DFT results

Compound, Space group, System, Theory, Remark, Result
PtInTe, "R-3m, rhombohedral", -, r2SCAN+rVV10, -, volume 24.4 Å³/atom
Mg5InAl9Te20, P1, (1-10) surface, r2SCAN+rVV10, may be polar, surface energy 0.57 J/m2
β-V2N, P-31m, (21-31) surface, r2SCAN, -, surface energy 2.86 J/m2
Hg6GeS8, "P-42m, tetragonal", -, "the study of doping limits (r2SCAN+rVV10, against HSE06's band edges)", -, p-type doping limit above the valence-band top 0.73 eV; n-type doping limit below the conduction-band bottom -0.45 eV